* Ag2CoCu [#123]: r2SCAN meta-GGA formation energy 0.3 eV per atom
* HgSe2TeZn2 [#8]: r2SCAN meta-GGA lowest optical phonon at the zone centre (negative if imaginary) 21.47 cm⁻¹
* Mg2SiO4 [I-42d], at 1.5 GPa: r2SCAN meta-GGA change in volume -2.370 %
* ordered Cs0.75K0.25H [#221]: rev-vdW-DF2 formation energy 0.0 eV per atom